Simulation summary

r2SCAN predicts that NaYbTe2 (space group R-3m) (remark: 4f levels left out) has a hole mass (harmonic mean over directions) of 0.333 m_e. GLLB-SC gives Sn4S5Se3 (space group R3m) a hole mass (harmonic mean over directions) of 0.758 m_e. LDA predicts that rock salt lithium fluoride (remark: doubtful) has a hole mass (harmonic mean over directions) of 2.233 m_e. WC gives ordered KTa0.5Nb0.5O3 (space group Pmm2) (remark: doubtful) a hole mass (harmonic mean over directions) of 1.465 m_e. PBE+D3(BJ) gives In2Ga6TeSe7 (space group P3m1) (+3.6% shear strain between [1-100] and [0001]) a hole mass (harmonic mean over directions) of 0.145 m_e, an energy relative to the unstrained cell of 0.966 meV/atom and a shear stress of 0.282 GPa. r2SCAN predicts that YSc7N8 (space group P2/m) (remark: doubtful: the gap is so narrow that the bands may be inverted) has a hole mass (harmonic mean over directions) of 0.344 m_e. PBE predicts that ZrSiN2O (space group Cm) has a hole mass (harmonic mean over directions) of 1.395 m_e. PBE predicts that CsPbClI2 (space group Pmmm) has a hole mass (harmonic mean over directions) of 0.547 m_e, a shear modulus (Hill average) of 4.24 GPa, a Young's modulus (Hill average) of 11.61 GPa, a Poisson's ratio (Hill average) of 0.370 and a longitudinal speed of sound in a polycrystal of 2.116 km/s. PW91 predicts that Ge6STe5 (space group P1) (+1.5% biaxial strain in the (001) plane) has a hole mass (harmonic mean over directions) of 0.173 m_e. r2SCAN predicts that an ultrathin sheet of ordered Ga2Se1.5Te1.5 has a hole mass (harmonic mean over directions) of 0.206 m_e. vdW-DF predicts that ScAl3O6 (space group Cm) has a hole mass (harmonic mean over directions) of 2.442 m_e. PBEsol predicts that HfZr3Se8 (space group Amm2) (remark: doubtful: the gap is so narrow that the bands may be inverted) has a hole mass (harmonic mean over directions) of 0.243 m_e.